DFT results

[GGA-PBEsol] Ga2Ru2YC in P4/mmm, no. 123: bulk modulus = 178 GPa
[GGA-PBEsol] Al3Cu2 in P-3m1, no. 164: bulk modulus = 112 GPa
[GGA-PBEsol] Al2GaLuSe6 in R3m, no. 160: bulk modulus = 31 GPa
[HSE] Mo2HfTaP4 in Pmm2, no. 25: bulk modulus = 207 GPa
[PET-OMat-S (machine-learned potential)] AuIrY2C in P4/mmm, no. 123: bulk modulus = 117 GPa
[GGA-PBEsol] AsTe3 in P4/mmm, no. 123: bulk modulus = 64 GPa
[HSE] SnVTi2 in P4/mmm, no. 123: bulk modulus = 139 GPa
[GGA-PBEsol] Ru2ZrSc in P4/mmm, no. 123: bulk modulus = 178 GPa
[GGA-PBEsol] In4NPAs2 in P-4m2, no. 115: bulk modulus = 71 GPa
[SevenNet-l3i5 (machine-learned potential)] ZnTi4 in I4/mmm, no. 139: bulk modulus = 116 GPa
[rVV10] WReS3Se in P3m1: bulk modulus = 52 GPa
[PET-OMAD-S (machine-learned potential)] ZrHf2CuN in P4/mmm: bulk modulus = 160 GPa
[SevenNet-l3i5 (machine-learned potential)] SnCuScS3 in P21/m, no. 11: bulk modulus = 43 GPa
[PET-MAD-S 1.6 (machine-learned potential)] InAlAg2MgSr in C2/m, no. 12: bulk modulus = 49 GPa
[GGA-PBEsol] Ti6Ga2C in P4/mmm: bulk modulus = 142 GPa
[GGA-PBEsol] CdPb4S3Se2 in I4mm, no. 107: bulk modulus = 56 GPa
[PET-OMat-S (machine-learned potential)] Ga2PtRu in P4/mmm, no. 123: bulk modulus = 182 GPa
[r²SCAN] PbSi7 in R3, no. 146: bulk modulus = 76 GPa
[PET-MAD-S 1.6 (machine-learned potential)] Al2CdZn2 in I4/mmm, no. 139: bulk modulus = 69 GPa
[GGA-PBEsol] Ga3In2S2 in R-3m: bulk modulus = 59 GPa
[PET-OMat-S (machine-learned potential)] La3AuAl3Si2 in P-62m: bulk modulus = 73 GPa
[HSE] Ag5Y in P4/mmm: bulk modulus = 77 GPa
[PET-MAD-S 1.6+D3(BJ) (machine-learned potential)] Zn3Hg2CdTe6 in P3m1, no. 156: bulk modulus = 45 GPa
[PET-MAD-S 1.6+D3(BJ) (machine-learned potential)] Al4Ga4TeSe7 in P3m1, no. 156: bulk modulus = 30 GPa